Computed values

| Crystal | Space group | Case | Functional | Remark | Fermi contact term of the ¹¹⁹Sn hyperfine interaction [MHz] | ¹¹⁹Sn dipolar hyperfine coupling T (A∥ = a_iso + 2T) [MHz] |
|---|---|---|---|---|---|---|
| rutile SnO2 | P42/mnm | Al on Sn's site next to Al on Sn's site, charge -1, spin 1/2, about Cs symmetry, nucleus: Sn with 6 O at 2.06 to 2.09 Å, 4.67 Å from the atom with the most spin | DD-PBE0 on HSE06 geometries | the isotropic part lacks core polarization | 18.3 | 0.49 |